DFT results

Within r2SCAN-L, monoclinic HfMoSn2Se8 (C2/m) (-2.25% biaxial strain in the (010) plane) is found to have an average DOS within approximately ±0.4 eV of the Fermi level of 0.497 states/eV per atom and a largest local magnetic moment (spin contribution) of 0.020 μB. Zr4In2AlGa (Cmmm) (-2% biaxial strain in the (001) plane) was studied in HSE (remark: doubtful: the average over energy may be far from the value at the Fermi level itself, and can even change the other way), where its average DOS within approximately ±0.4 eV of the Fermi level equals 0.514 states/eV per atom. Within mBEEF, cubic moly disulfide (Pa-3) (at 2 GPa) is found to have an average DOS within approximately ±0.4 eV of the Fermi level of 0.104 states/eV per atom and a largest local magnetic moment (spin contribution) of 2.147 μB. CoAuAgSn2 (P3m1) (no spin) was studied in GGA-PBEsol, where its average DOS within approximately ±0.4 eV of the Fermi level equals 0.459 states/eV per atom and its total energy with respect to the ferromagnetically initialised solution equals 0.11 meV per Co atom. Within revTPSS, monoclinic Cd6S2SeTe3 (C2/m) is found to have an average DOS within approximately ±0.4 eV of the Fermi level of 0.249 states/eV per atom. Within AM05, CoPd3 (Pmmn) (spins up-up-down-down) is found to have an average DOS within approximately ±0.4 eV of the Fermi level of 1.518 states/eV per atom, a largest local magnetic moment (spin contribution) of 2.194 μB and an energy referenced to the solution from a parallel initial spin alignment of 114.1 meV per Co atom. When CoPd3 (phase not stated) is measured, the ordered moment is 2 μB (for Co, neutron diffraction). Within MS-B86bl, trigonal V2PdAuS4 (P312) is found to have an average DOS within approximately ±0.4 eV of the Fermi level of 0.441 states/eV per atom. Within GGA-PBEsol, tetragonal BaMn2PSb (I4mm) (spins alternating (100) planes) (remark: doubtful: the average over energy may be far from the value at the Fermi level itself, and can even change the other way) is found to have an average DOS within approximately ±0.4 eV of the Fermi level of 0.709 states/eV per atom. Within r²SCAN, C14 TiCr2 (P63/mmc) (-1.5% biaxial strain in the (10-10) plane) is found to have an average DOS within approximately ±0.4 eV of the Fermi level of 0.658 states/eV per atom, a strain energy per atom of 6.542 meV atom⁻¹ and an average in-plane normal stress (+ tensile, − compressive) of -5.389 GPa. Within GGA-PBEsol, rhombohedral Ca4As2HBr (R-3m) (R-3m order with 20% unlike pairs) is found to have an average DOS within approximately ±0.4 eV of the Fermi level of 0.630 states/eV per atom. Within HSE12s, ScU3Cu8Si8 (I4mm) is found to have an average DOS within approximately ±0.4 eV of the Fermi level of 0.233 states/eV per atom, a near-EF spin polarization of 3.11 % and a largest local magnetic moment (spin contribution) of 1.985 μB. Within rMS-RPBEl, monoclinic Ti2Ta2Se7Te (Pm) is found to have an average DOS within approximately ±0.4 eV of the Fermi level of 0.429 states/eV per atom. HfTiPd2Ni2Al2 (Pmn21) was studied in GGA-PBEsol, where its average DOS within approximately ±0.4 eV of the Fermi level equals 0.674 states/eV per atom. Within LDA, trigonal W4IrRhAl6 (P-3m1) is found to have an average DOS within approximately ±0.4 eV of the Fermi level of 0.426 states/eV per atom. Within GGA-PBEsol, cubic KRuO3 (Pm-3m) is found to have an average DOS within approximately ±0.4 eV of the Fermi level of 0.734 states/eV per atom. Within rMS-RPBEl, tetragonal TiMnFe2Ir2Al2 (I-4) is found to have an average DOS within approximately ±0.4 eV of the Fermi level of 0.447 states/eV per atom, a near-EF spin polarization of 70.48 % and a largest local magnetic moment (spin contribution) of 3.141 μB. Within optB88-vdW, B6N3As2Sb (Cm) is found to have an average DOS within approximately ±0.4 eV of the Fermi level of 0.067 states/eV per atom. monoclinic MnFe3N4 (Pc) was studied in GGA-PBEsol (remark: doubtful: the average over energy may be far from the value at the Fermi level itself, and can even change the other way), where its average DOS within approximately ±0.4 eV of the Fermi level equals 0.719 states/eV per atom. orthorhombic MnAu5 (Pmmn) (+2.4% biaxial strain in the (100) plane) was studied in r²SCAN, where its average DOS within approximately ±0.4 eV of the Fermi level equals 0.311 states/eV per atom, its near-EF spin polarization equals -14.73 % and its largest local magnetic moment (spin contribution) equals 4.221 μB. Within mBEEF, Y2C3 (I-43d) (-1% uniaxial strain along [110]) is found to have an average DOS within approximately ±0.4 eV of the Fermi level of 0.277 states/eV per atom, a strain energy per atom of -3.575 meV atom⁻¹ and a uniaxial stress (tension positive) of -1.247 GPa. Within SG4, cubic triplatinum tetroxide (Pm-3n) (-1.5% uniaxial strain along [001], other dimensions held) (remark: doubtful) is found to have an average DOS within approximately ±0.4 eV of the Fermi level of 0.636 states/eV per atom. rhombohedral Ge5Te6 (R-3m) was studied in rev-vdW-DF2, where its average DOS within approximately ±0.4 eV of the Fermi level equals 0.513 states/eV per atom. Within GGA-PBEsol, rhombohedral Sr8AuN4 (R-3m) (+3.6% shear strain between [11-20] and [0001]) is found to have an average DOS within approximately ±0.4 eV of the Fermi level of 0.272 states/eV per atom, a strain energy per atom of 0.941 meV atom⁻¹ and a shear stress σs of 0.302 GPa. monoclinic HfZrTaNbSn2 (C2) was studied in rev-vdW-DF2, where its average DOS within approximately ±0.4 eV of the Fermi level equals 0.589 states/eV per atom.